{"formula": "Cs₂Cd₂BrCl₅", "sg": "No. 8", "xc": "DFT-LDA", "volume [Å³/atom]": 27.6}
{"formula": "CoRh₂Pt", "sg": "No. 119", "xc": "DFT (PBEsol)", "elastic constant C12 [GPa]": 221.1, "elastic constant C13 [GPa]": 192.2, "elastic constant C33 [GPa]": 404.1, "elastic constant C44 [GPa]": 168.7, "largest spin moment on one atom [μB]": 1.797, "Poisson's ratio (Hill average)": 0.280}
{"formula": "Mg2ZnO3", "sg": "P-6m2", "xc": "SCAN+rVV10", "volume [Å³/atom]": 11.0}
{"formula": "BaCa₃ZnAg", "sg": "No. 44", "xc": "r2SCAN meta-GGA", "density [g/cm³]": 3.574, "mean distance to the nearest neighbour [Å]": 3.228, "lattice constant a [Å]": 5.401, "lattice constant b [Å]": 5.403, "lattice constant c [Å]": 27.44, "mean distance from Zn to its 8 nearest neighbours [Å]": 3.263}
{"formula": "ScZrF₆", "sg": "No. 225", "xc": "DFT-LDA", "density of states within about 0.2 eV of the Fermi level [states/eV per atom]": 0.517}
{"formula": "CaMg5As4", "sg": "P-3m1", "case": "-3% biaxial strain in the (10-10) plane", "xc": "HSE12", "remark": "without LO-TO splitting", "highest zone-center phonon frequency [cm-1]": 306}
{"formula": "SrZrPb₂O₇", "sg": "No. 5", "xc": "MS2", "remark": "doubtful: it includes the strain energy of another functional's geometry", "formation energy [eV/atom]": -2.02}
{"formula": "Fr2Ga2As2O", "sg": "C2/m", "xc": "r2SCAN+D3(BJ)", "mean electron effective mass [m_e]": 0.27}
{"formula": "HfPbO₄", "sg": "No. 65", "xc": "MS-B86bl", "calculated band gap [eV]": 0.96}
{"formula": "Ti₂VPd", "sg": "No. 131", "xc": "PET-MAD-S 1.6 (machine-learned potential)", "lowest optical phonon at the zone centre (negative if imaginary) [cm⁻¹]": 125.7}
{"formula": "Ag2GeTeO6", "sg": "R3", "case": "on the lattice of Ag2SiTeO6", "xc": "r2SCAN meta-GGA", "calculated smallest direct gap [eV]": 1.102}
{"formula": "TaRuAs", "sg": "No. 216", "case": "+3% biaxial strain in the (111) plane, other dimensions held", "xc": "HSE06 hybrid DFT", "calculated smallest direct gap [eV]": 1.093}
{"formula": "CdHg3Te2Se2", "sg": "C2", "xc": "MS2", "remark": "doubtful: it includes the strain energy of another functional's geometry", "formation energy [eV/atom]": -0.24}
{"formula": "Ba₃Sc₂ZrS₉", "sg": "No. 164", "xc": "AM05", "density of states within about 0.4 eV of the Fermi level [states/eV per atom]": 0.572}
{"formula": "TiNbRu₃Ga", "sg": "No. 38", "xc": "HSE06 hybrid DFT", "volume [Å³/atom]": 14.4}
{"formula": "Mg₂CdZnSe₄", "sg": "No. 115", "case": "+2% biaxial strain in the (110) plane", "xc": "WC", "calculated band gap [eV]": 1.35}